Simulation summary

| compound | space group | functional | me* [m0] |
|---|---|---|---|
| Ba₄Ge₃O₁₀ | I4/mmm, no. 139 | DFT (PBEsol) | 0.26 |
| RbBaSb | P6₃/mmc, no. 194 | MVS | 0.29 |